Computed values

KGeAsCl2 (space group P-6m2, no. 187) / MACE-MPA-0 (machine-learned potential) / volume 30.4 Å³/atom
InAl2AsSb2 (space group Cm, no. 8) / PET-OMAD-S (machine-learned potential) / volume 28.5 Å³/atom
TaSiCSn (space group P3m1, no. 156) / rVV10 / volume 17.1 Å³/atom
ordered Zr0.4Ti0.6N (space group I4/mmm, no. 139) / GGA-PBEsol / volume 10.5 Å³/atom
Li4CaN2 (space group I41/amd, no. 141), (001) biaxial strain, ε = +1.2% / PBE+D3(BJ) / volume 12.9 Å³/atom
AuAg (space group Pm-3m) / EAM (force field) / volume 17.2 Å³/atom
AlB3N3P (space group P3m1), at 0.5 GPa / PBE+D3(BJ) / volume 8.2 Å³/atom
In2AsSb (space group P3m1) / PET-OMat-S (machine-learned potential) / volume 33.1 Å³/atom
InGaAlAs3 (space group Cm, no. 8) / SevenNet-0 (machine-learned potential) / volume 25.5 Å³/atom
ordered Sc0.25Ga0.5Al0.25N (space group Pm, no. 6), ε_[010] = -1%, uniaxial / SevenNet-l3i5 (machine-learned potential) / volume 12.1 Å³/atom
ZrTiN (space group Cmmm, no. 65), ε_[010] = -1%, uniaxial / PET-OMAD-S (machine-learned potential) / volume 13.7 Å³/atom
Ge3Si7 (space group Imm2), +3% biaxial strain in the (001) plane / Tersoff (force field) / volume 21.4 Å³/atom